| Formula | Space group | System | Method | Result |
|---|---|---|---|---|
| Mo₂Mn | I4/mmm, #139 | same cell size and shape as Nb₂Mn | DFT-PBEsol | density of states within about 0.2 eV of the Fermi energy 1.337 states/eV per atom; Fermi-surface average of vF 3.067 10⁵ m/s; near-EF spin polarization 52.22 %; largest on-site spin moment 1.843 Bohr magnetons |
| Al₂HfVN₄ | R3m, #160 | - | AM05 | density of states within about 0.2 eV of the Fermi energy 0.217 states/eV per atom |